First-principles data

## PtNiAl2 [I-4m2]
SevenNet-0 (machine-learned potential) results
structural energy difference relative to the Fm3̄m form: 62.81 meV per atom

## FeCo₇ [Pmmm, No. 47]
PBEsol+SOC results
remark: doubtful: it includes the strain energy of another functional's geometry
structural energy difference relative to the Fm3̄m form: 4.98 meV per atom

## RbNa₂Bi [Pmmn, No. 59]
DFT (LDA) results
remark: doubtful: it includes the strain energy of another functional's geometry
structural energy difference relative to the Fm3̄m form: 16.05 meV per atom

## Ba₂LuRuO₆ [Fm3̄m, No. 225], R3̄ starting geometry
MACE-MPA-0 (machine-learned potential) results
remark: not the ground state
structural energy difference relative to the Fm3̄m form: 0.00 meV per atom

## potassium hexafluoroaluminate (K₃AlF₆) [R3̄, No. 148]
PET-MAD-S 1.6+D3(BJ) (machine-learned potential) results
structural energy difference relative to the Fm3̄m form: -13.37 meV per atom

## ZnPd2In [P63/mmc]
PET-OMat-S (machine-learned potential) results
structural energy difference relative to the Fm3̄m form: 134.9 meV per atom

## Sr₂MnNbO₆ [I4/m, No. 87]
AM05 results
remark: doubtful: it includes the strain energy of another functional's geometry
structural energy difference relative to the Fm3̄m form: -9.42 meV per atom

## rhombohedral double perovskite Ba₂BiTaO₆
AM05 results
remark: doubtful: it includes the strain energy of another functional's geometry
structural energy difference relative to the Fm3̄m form: -17.24 meV per atom